Simulation summary

Crystal	Space group	System	Method	net magnetic moment μ [μ_B/atom]
MnNi2	#12	uniaxial [010] strain of +2.25%, laterally clamped	N12	0.0